When the copper sulfide Cu2S [P43212, tetragonal] is calculated with HSE06 hybrid DFT, the magnetic moment per atom is 0.00 μ_B/atom.

We ran r2SCAN meta-GGA on Ag4CdSn [F-43m] and found that its magnetic moment per atom is 0.00 μ_B/atom.

We ran r2SCAN+rVV10 on Sn3AgPd2Mg3Li [P3m1, trigonal] and found that its magnetic moment per atom is 0.00 μ_B/atom.

We ran r2SCAN+rVV10 on the titanium ruthenium osmium phosphide Ti3Ru2OsP3 [Pnma, orthorhombic] and found that its magnetic moment per atom is 0.00 μ_B/atom.

We ran r2SCAN meta-GGA on the mercury telluride HgTe [F-43m, cubic] and found that its magnetic moment per atom is 0.00 μ_B/atom.

We ran r2SCAN meta-GGA on Os4AlSi3 [R3] and found that its magnetic moment per atom is 0.00 μ_B/atom.

When Sn5O6 [P21/c] is calculated with HSE06+D3, the magnetic moment per atom is 0.00 μ_B/atom.

We ran vdW-DF3-opt2 on the potassium bismuth oxide K4Bi2O [I4/mmm, tetragonal] and found that its magnetic moment per atom is 0.00 μ_B/atom.

When intermetallic WRu2Zn [Fm-3m, cubic] is calculated with HSE06 hybrid DFT, the magnetic moment per atom is 0.00 μ_B/atom.

We ran HSE06 hybrid DFT on Be2AlPSe2 [P63mc] and found that its magnetic moment per atom is 0.00 μ_B/atom.

When CaLaO2 [Fd-3m] is calculated with r2SCAN meta-GGA, the magnetic moment per atom is 0.00 μ_B/atom.

We ran r2SCAN meta-GGA on Be12Si8BAsO24 [P-43m, cubic] and found that its magnetic moment per atom is 0.00 μ_B/atom.